DFT results

Formula  System  Theory  Remark  Length of the shortest iridium–iridium bond [Å]  Longest Ir-Ir bond distance [Å]  Bond length between surface Ir and adsorbate C [Å]
p(2×2)-O/Ir(111) (0.25 ML, fcc hollow)  surface Ir atom (bonded to 9 Ir, and to C of the adsorbate; 1.1 Å below the adsorbate-free surface's top heavy atom; one of 2 alike) beside reacted W(CO)6 (split into C4O4W (on Ir and O) and 2 × CO (on Ir)), coverage 0.98 per nm²  r2SCAN+rVV10  other products may be lower  2.71  2.84  1.84